First-principles data

When MoRhPd [I4mm] is calculated with r²SCAN, the reflectance at a wavelength of 450 nm is 66 %, the reflectance at a wavelength of 550 nm is 66 %, the reflectance at a wavelength of 633 nm is 67 % and the reflectance at a wavelength of 650 nm is 69 %.